Calculated properties

Compound	Symmetry	Method	Result
K₆NbTlAs₄	Pnma, #62	r2SCAN+rVV10	number of 4s electrons per arsenic atom in filled states 1.7; barycentre of the filled part of the As 4s band referenced to the valence band edge Ev -9.38 eV; number of 4p electrons per arsenic atom in filled states 4.2; barycentre of the filled part of the As 4p band referenced to the valence band edge Ev -1.23 eV
La₃Pd₂Pt	Cmmm, #65	r2SCAN meta-GGA	CIE L* 77; CIELAB a* -8; CIE 1976 b* coordinate 5; CIELAB chroma C* 10